DFT results

Ga2O3 in the amorphous state, Ga atom (bonded to 4 O at 1.85 to 1.88 Å), sample 2, generated by quenching, no defect introduced
functional: HSE06 on r²SCAN geometries
remark: such values missed their lab check; a learned potential made the glass
⁷¹Ga quadrupole coupling C_Q (eQV_zz/h): -11.7 MHz

low-density a-InGaZnO4 (ρ = 5.24 g/cm³), Zn atom (bonded to 4 O; 2.86 Å from the defect) at an O vacancy (charge 0; the missing O was bonded to 2 Ga and 1 Zn; nearest metals Ga at 1.7 Å, Ga at 1.8 Å, Zn at 1.9 Å, Zn at 2.9 Å and Zn at 3.6 Å)
functional: r2SCAN
remark: such values missed their lab check; a learned potential made the glass
⁶⁷Zn C_Q: 35.5 MHz
electric-field-gradient (EFG) asymmetry η: 0.54

alpha-quartz SiO2, defect pair of nitrogen incorporated on the oxygen sublattice and germanium incorporated on the silicon sublattice, charge 0, spin 1/2, about C1 symmetry, nucleus: O with 1 Si at 1.62 Å and 1 Ge at 1.73 Å, 2.85 Å from the atom with the most spin
functional: HSE06
¹⁷O A_iso: -1.15 MHz
anisotropic ¹⁷O hyperfine coupling constant b (A∥ = a + 2b): -2.35 MHz
¹⁷O quadrupole coupling constant: -6.44 MHz
EFG asymmetry (Vxx − Vyy)/Vzz: 0.31
net spin within the atom's Voronoi cell: 0.010 electrons
net p-electron spin within the atom's projector augmented-wave sphere: 0.009 electrons

dissociation of adsorbed CH3C(CH2)CH2 into adsorbed trimethylenemethane and H on Mo(111), tmm: trimethylenemethane
functional: optB88-vdW//rev-vdW-DF2
remark: not checked against measurements
energy change of the surface reaction, each species adsorbed on its own: -0.43 eV

Si(111), with one Cl on each top Si atom, then modified (Cl replaced by F: 7.8 per nm²), recoil ejection of SiF from the surface, kick along the outward normal to the group SiF as a whole, which has 3 Si-Si bonds to the surface and whose Si lies 1.61 Å below the highest atom, 1.15 nm² cell at 0 K, one trajectory after a recoil of 7.584 eV
functional: r²SCAN molecular dynamics
backward pull on the SiF unit 9.47 fs into the trajectory: 3.39 eV/Å
backward pull on the SiF unit 20.12 fs into the trajectory: 4.57 eV/Å
backward pull on the SiF unit 33.9 fs into the trajectory: 2.23 eV/Å
backward pull on the SiF unit 50.61 fs into the trajectory: 0.81 eV/Å
backward pull on the SiF unit 69.39 fs into the trajectory: 0.91 eV/Å
backward pull on the SiF unit 92.28 fs into the trajectory: 0.49 eV/Å

hydrogenated amorphous silicon carbonitride (SiCN:H) with 39% H (modelled as Si36N22C28H54), reaction Si-H + CH3OH → Si-OCH3 + H2 of one molecule with one Si-H bond, at one 1.49 Å bond picked for a low product, with the attacked Si bonded to 1 H, 1 N and 2 C, and the leaving H to 1 Si
functional: r²SCAN on r²SCAN+rVV10 geometries
remark: the same calculation in r2SCAN+rVV10 missed its lab check on reaction energies; the glass is a bond-switching model
E_products − E_reactants (free molecule and empty glass as reactants, byproduct removed to the gas phase): -1.03 eV

amorphous phase of In-Ga-Zn-O with 1:2:1 cation stoichiometry, 12 non-hydroxyl O atoms (those within 4 Å of the defect) at interstitial H (charge -1; as a hydroxyl; nearest metals Ga at 2.3 Å, Zn at 2.3 Å, In at 2.6 Å, Ga at 2.8 Å and Ga at 3.0 Å)
functional: r2SCAN
remark: not checked against measurements; a learned potential made the glass; it may ionize in a larger cell; metals trap two of the electrons, and in HSE06 such forms are almost never as stable as charge +1; without the cell's charged background, about 0.2 eV higher per unit of positive charge
initial-state ⟨EB(defect) − EB(no defect)⟩ for the O 1s level of the same atoms: -0.05 eV

Pd_6/hydroxylated α-Al2O3(0001) with 15.3 μ-OH per nm², lowest-lying isomer found, unreacted with the support
functional: HSE06+D3(BJ)//r²SCAN+rVV10
remark: the same calculation in r2SCAN+rVV10 missed its lab check; the program warned about an electronic state
energy gain per atom on clustering of isolated adatoms (positive if clustering is favorable): 0.89 eV

Ge–Si bond cleavage in GeH3-SiH3 (a cluster model of SiGe) by HF in aqueous solution, 3 additional explicit water molecules, 1 M etchant, direct pathway without adduct formation
functional: B3LYP-D4/C-PCM
remark: this method missed its lab check; ωB97M-V's barriers for Ge and SiGe are far above those from measured etch rates
ΔG at 25 °C from the lower to the upper of the two points defining the ωB97M-V barrier: 179.0 kJ mol⁻¹

gaseous BHFCl, name: chlorofluoroborane
functional: binary-encounter-Bethe (BEB) theory on Hartree-Fock orbitals with an ωB97M-V threshold
remark: not checked against measurements
total electron-impact ionization cross section at 15 eV: 0.378 Å²
total electron-impact ionization cross section at 20 eV: 1.46 Å²
total electron-impact ionization cross section at 30 eV: 3.38 Å²
total electron-impact ionization cross section at 50 eV: 5.15 Å²
total electron-impact ionization cross section at 70 eV: 5.66 Å²
total electron-impact ionization cross section at 100 eV: 5.66 Å²

gaseous Mo(CO)2(PF3)⁻, doublet, anion of: dicarbonyl(trifluorophosphine)molybdenum
functional: ωB97X-D3(BJ)
Mo–C distance (center to ligand): 1.899 Å
Mo–P interatomic distance: 2.188 Å
bond angle ∠(C–Mo–C): 85 deg
θ(C–Mo–P): 83 deg

bond-breaking attack by water, assisted by H2NCH2CH2NH2, on the Si–C bond of the low-k SiOCH model cluster Si(OH)3–CH3 in the aqueous phase, 3 additional explicit water molecules, 1 M etchant, associative mechanism
functional: B3LYP-D4/C-PCM
remark: this method missed its lab check
ΔG at 25 °C from the lower to the upper of the two points defining the ωB97M-V barrier: 165.0 kJ mol⁻¹